Simulation summary

Within r2SCAN, polar orthorhombic (Pca21) HfO2 with Y on 6.25% of the cation sites and Nb on 6.25% of the cation sites ((001) film at -2% biaxial strain, one quasi-random Hf28Y2Nb2O64 cell, uniform polarization reversal with oxygen crossing the cation planes, through Pbcm) (remark: not checked against measurements) is found to have a switching barrier of 149.4 meV per formula unit, an energy of the reversed state relative to the start, with the dopants left in place of 0.9 meV per formula unit and a spontaneous polarization (half the charge switched along c) of 67.4 μC/cm².

Within r2SCAN+rVV10, Ga-doped polar orthorhombic Hf0.25Zr0.75O2 (Pca2₁) with Ga on 12.5% of cation sites and charge-compensating vacancies on 3.12% of O sites (stress-free, single Zr21Hf7Ga4O62 special quasirandom structure, collective polarization reversal through the Pbcm intermediate with oxygen crossing the cation planes) (remark: not checked against measurements; the polar phase is strongly distorted; includes an atom's hop to another site) is found to have a switching barrier of 140.6 meV per formula unit, an energy of the reversed state relative to the start, with the dopants left in place of 18.8 meV per formula unit and a spontaneous polarization (half the charge switched along c) of 76.8 μC/cm².

w-ZnO with 2.08% Se on the anion sublattice (Zn48O47Se cell at zero stress, uniform ferroelectric switching through the h-BN-like structure) was studied in r2SCAN (remark: not checked against measurements), where its switching barrier equals 129.5 meV per formula unit, its energy of the reversed state relative to the start, with the dopants left in place equals 0.0 meV per formula unit and its spontaneous polarization (half the charge switched along c) equals 84.1 μC/cm².

Within HSE06 on r2SCAN+rVV10 geometries, wurtzite Al0.75Sc0.25N with Ca on 4.17% of the cation sites and O on 4.17% of the anion sites (stress-free, one quasi-random Al34Sc12Ca2N46O2 cell, uniform polarization reversal through the layered hexagonal structure) (remark: not checked against measurements) is found to have a switching barrier of 124.0 meV per formula unit.